{"compound": "LaYNi4Ga2", "space_group": "P-6m2", "method": "r²SCAN", "nearest-neighbour Ni–Ga distance [Å]": 2.43, "nearest-neighbour Y–Ni distance [Å]": 2.71, "nearest-neighbour La–Ni distance [Å]": 2.88}
{"compound": "Fr2KAl3F12", "space_group": "R-3m", "method": "r²SCAN", "nearest-neighbour Al–F distance [Å]": 1.76, "nearest-neighbour K–F distance [Å]": 2.59, "nearest-neighbour Fr–F distance [Å]": 3.07}
{"compound": "Sm3Re2O9", "space_group": "P-1", "method": "r²SCAN", "nearest-neighbour Re–O distance [Å]": 1.87, "nearest-neighbour Sm–O distance [Å]": 2.31}
{"compound": "Ag2Au5Sb", "space_group": "Cmmm", "method": "r²SCAN", "nearest-neighbour Ag–Au distance [Å]": 2.89, "nearest-neighbour Au–Sb distance [Å]": 2.89}
{"compound": "Ti4InGeC2", "space_group": "P-6m2", "method": "r²SCAN", "nearest-neighbour Ti–C distance [Å]": 2.11, "nearest-neighbour Ti–Ge distance [Å]": 2.75, "nearest-neighbour Ti–In distance [Å]": 3.01}
{"compound": "KAu2SbS4", "space_group": "I222", "method": "r²SCAN+rVV10", "nearest-neighbour Au–S distance [Å]": 2.32, "nearest-neighbour Sb–S distance [Å]": 2.38, "nearest-neighbour K–S distance [Å]": 3.34}
{"compound": "Cm2TeI2", "space_group": "R-3m", "method": "r²SCAN+rVV10", "shortest Cm–Te bond length [Å]": 3.04, "shortest Cm–I bond length [Å]": 3.19}
{"compound": "Pb2VO2F5", "space_group": "P-1", "method": "r²SCAN", "nearest-neighbour V–O distance [Å]": 1.64, "nearest-neighbour V–F distance [Å]": 1.87, "nearest-neighbour Pb–F distance [Å]": 2.34}